Calculated properties

crystal	system	functional	effective coordination number of Gd	mean bond length of Gd [Å]	effective coordination number of Zr	mean bond length of Zr [Å]	effective coordination number of O	mean bond length of O [Å]
monoclinic (P21/c) ZrO2 with Gd on 6.25% of the cation sites and compensating vacancies on 1.56% of the O sites	clamped to the polar phase's (001) plane at -2% biaxial strain, in its own lowest orientation, one quasi-random Zr30Gd2O63 cell	r2SCAN+rVV10	6.7	2.275	6.5	2.119	3.3	2.125